Simulation summary

- hydrogen-passivated Si(100)-2×1 surface with one hydrogen atom on each dimer atom, etch step (*Si)2(*SiH)SiI + HI(g) → (*Si)2SiI2 + *SiH2 (HI breaking the Si-Si dimer bond), simulation box with 1.18 nm² in-plane area: r²SCAN+rVV10 length of the new Si-I bond in the product 2.47 Å, length of the new Si-H bond in the product 1.48 Å
- amorphous SiO2 surface with an OH density of 4.1 nm⁻², etch step (*O)3Si(OH) + HI(g) → (*O)3SiI + H2O(g) (HI replacing OH), starting geometry around one Si atom: Si-O bonds of 1.59, 1.61, 1.64 and 1.65 Å, in a cell of 1.45 nm²: r²SCAN+rVV10 (remark: one patch of a glass that a learned potential made; one site of one small amorphous model; the surface is metastable, as it has a lower form) length of the new Si-I bond in the product 2.42 Å
- NH2/NH-terminated β-Si3N4(0001) (6.0 and 6.0 nm⁻², respectively), etch step (*N)2(*NH)Si(NH2) + HI(g) → (*N)2(*NH)SiI + NH3(g) (HI replacing NH2), periodic surface cell, 1.50 nm² in area: r²SCAN+rVV10 length of the new Si-I bond in the product 2.55 Å